DFT results

- intermetallic Zr₃RhGa₅ (P6̄2m): DFT (PBEsol) calculated band gap 0.0 eV
- Pb₆Se₅Te (P3̄m1), (101̄0) facet, 3.8 Å film: HSE06 hybrid DFT calculated band gap 1.2 eV
- intermetallic ZrTi₂Fe₃ (P4/mmm), (1 1 0) facet, 8.4 Å film: BEEF-vdW calculated band gap 0.0 eV
- intermetallic Y₃ScAl₄ (P4/mmm), (1 1 0) facet, 4.9 Å film: r2SCAN meta-GGA calculated band gap 0.0 eV
- BaPbHf2O6 (Fm-3m): GW (G0W0 from HSE06) calculated band gap 4.1 eV
- NbW₄S₈Se₂ (Cm), atomically thin sheet, 1 layer: HSE06 hybrid DFT calculated band gap 0.0 eV
- intermetallic NiCu₃Al₃ (R3m), (112̄0) facet, 6.7 Å film: DFT-LDA calculated band gap 0.0 eV
- PbO (Fm-3m): HSE06 hybrid DFT calculated band gap 0.0 eV; vs experiment: PbO (phase not stated): band gap = 2.0 eV
- Hf5Fe4Al (P4/mmm), (110) surface, 8.8 Å film: HSE06 hybrid DFT calculated band gap 0.0 eV
- intermetallic TiTa₆Nb₂ (P3̄m1), (112̄0) facet, 6.9 Å film: HSE06 hybrid DFT calculated band gap 0.0 eV
- alpha-cristobalite germania (P4₁2₁2): HSE06 hybrid DFT calculated band gap 5.6 eV; vs experiment: GeO2 (rutile, P42/mnm): band gap = 4.68 eV
- ordered Pb₂BiI₀.₇₅Br₀.₂₅ (R3̄m): DFT (PBEsol) calculated band gap 0.0 eV
- Hf₆Sn₂Ge (hafnium tin germanide) (P6̄2m), (101̄0) facet, 6.5 Å film: HSE06 hybrid DFT calculated band gap 0.0 eV
- La₂PdAgGe₂ (lanthanum palladium silver germanide) (P6̄m2), (112̄0) facet, 4.4 Å film: HSE06 hybrid DFT calculated band gap 0.0 eV
- Ti₂W₂CN (I4̄m2), (1 0 0) facet, 6.3 Å film: HSE06 hybrid DFT calculated band gap 0.0 eV
- intermetallic Ta₅Rh₄Pd (P4/mmm), (1 0 1) facet, 11.2 Å film: HSE06 hybrid DFT calculated band gap 0.0 eV